Formula; Symmetry; Case; Method; Result
tetragonal Rh₃BSn; I4/mcm; -; DFT (PBEsol); density of states within about 0.4 eV of the Fermi level 0.469 states/eV per atom
trigonal chromium selenide bromide (CrSeBr); P3m1; 2D slab, 1-layer; HSE06 hybrid DFT; computed band gap 2.53 eV
orthorhombic Ti₃ZnN (titanium zinc nitride); Cmcm; C incorporated on the N sublattice (C(N)), site fraction 1/6; r2SCAN+rVV10; density of states within about 0.4 eV of the Fermi level 0.649 states/eV per atom
ε-Fe₅Al₈; -; Mo incorporated on the Al sublattice (Mo(Al)) (12-fold site), site fraction 1/16; SevenNet-0 (machine-learned potential); substitution energy 0.37 eV